Simulation summary

Te (101̄0) on top of CuInSe₂ (101)
functional: r2SCAN+rVV10 with HSE06 band edges
valence-band offset (film minus the substrate): 0.541 eV
conduction-band offset (film minus the substrate): 0.212 eV

Pm-3m TiRu(110) on Fd-3m Ge(100)
functional: r2SCAN+rVV10
remark: this method failed a lab check: work of separation
work of separation: 2.88 J m-2

Fm-3m Au(111) on P-3m1 CaO2H2(0001)
functional: r2SCAN+rVV10
smallest cross-interface atomic separation: 2.35 angstrom
interfacial dipole energy: 0.924 eV

F-43m GaP(100) on Cmc21 Ca3Ti2O7(100)
functional: r2SCAN+rVV10 with HSE06 band edges
valence-band offset (film minus the substrate): 2.79 eV
conduction-band offset (film minus the substrate): 0.966 eV

HfRu (110)/Cu₃VS₄ (110) interface
functional: r2SCAN+rVV10
smallest cross-interface atomic separation: 2.50 angstrom
interfacial dipole energy: -1.30 eV

Pt (111)/Zr₂Ni (110) interface
functional: r2SCAN+rVV10
work of separation: 5.91 J m-2
smallest cross-interface atomic separation: 2.57 angstrom
contact potential: 2.20 eV

Y₂ZrN₃ (space group No. 12)
functional: r2SCAN meta-GGA
bulk modulus: 200 GPa

In (110)/Cu₆Sn₅ (001) interface, lattice match 3
functional: r2SCAN+rVV10
work of separation: 1.52 J m-2
smallest cross-interface atomic separation: 2.59 angstrom
contact potential: -0.429 eV

Au (110)/Mo₃Al₂C (110) interface
functional: r2SCAN+rVV10
work of separation: 3.64 J m-2
smallest cross-interface atomic separation: 2.45 angstrom
contact potential: 0.852 eV

monoclinic MoTe₂ (001)/Nb₂AlC (0001) interface, lattice match 2
functional: r2SCAN+rVV10
work of separation: 2.12 J m-2
smallest cross-interface atomic separation: 2.74 angstrom
contact potential: -0.0238 eV

P2/c GdTaO4(001) on P43212 SiO2(001)
functional: r2SCAN+rVV10
smallest cross-interface atomic separation: 1.61 angstrom

β-MnNi, (210) surface plane
functional: r2SCAN meta-GGA
E_surf: 2.21 J m-2

Ti₆AlGe (space group No. 187)
functional: r2SCAN meta-GGA
density: 4.95 g cm⁻³
signed distance to the hull of all other phases (positive above): 34 meV per atom
cohesive energy: 4.81 eV per atom
DOS(EF): 0.61 per eV per atom

NbFeSb (110) on top of La₂Hf₂O₇ (110)
functional: r2SCAN+rVV10 with HSE06 band edges
valence-band offset (film minus the substrate): 3.12 eV
conduction-band offset (film minus the substrate): -1.53 eV

KNbO3/SrHfO3 on KNbO3(001)
functional: a dielectric-dependent hybrid + spin-orbit coupling
valence-band offset (first layer minus the second layer): 0.377 eV
calculated band gap Eg of the first layer: 2.89 eV
calculated band gap Eg of the second layer: 6.32 eV

ScPt₃ (110)/RbBr (110) interface
functional: r2SCAN+rVV10
remark: this method failed a lab check: work of separation
work of separation: 0.772 J m-2

Sb₂Se₃ (101)/Ge (100) interface, lattice match 4
functional: r2SCAN+rVV10
smallest cross-interface atomic separation: 2.25 angstrom
interfacial dipole energy: 1.03 eV

La8Ge5S (space group I-4)
functional: r2SCAN meta-GGA
first-step magnesium uptake by weight of starting material: 1.1 %

Cu (001) in contact with SnO₂ (110) (rutile structure)
functional: r2SCAN+rVV10
interfacial separation: 1.48 angstrom

P63/mmc InGaO3(10-12) on Fm-3m BaS(100)
functional: r2SCAN+rVV10
work of separation: 0.765 J m-2
smallest cross-interface atomic separation: 2.47 angstrom
interfacial dipole energy: 1.27 eV

Ta₂N (0001)/AlSb (111)B interface
functional: r2SCAN+rVV10
remark: this method failed a lab check: work of separation
work of separation: 3.33 J m-2

CaO (100)/NaH (100) interface
functional: r2SCAN+rVV10
work of separation: 1.03 J m-2
smallest cross-interface atomic separation: 2.39 angstrom
interfacial dipole energy: -0.279 eV

Pb (110)/ZrGeTe₄ (010) contact
functional: r2SCAN+rVV10 with HSE06 band edges
remark: this method failed a lab check: a barrier's change between two metals on one substrate
Schottky barrier Φn: 0.315 eV
Schottky barrier Φp: 0.323 eV

ordered ZnSe₀.₇₅S₀.₂₅ (space group No. 160)
functional: r2SCAN meta-GGA
density: 5.02 g cm⁻³
signed distance to the hull of all other phases (positive above): 9 meV per atom
cohesive energy: 2.93 eV per atom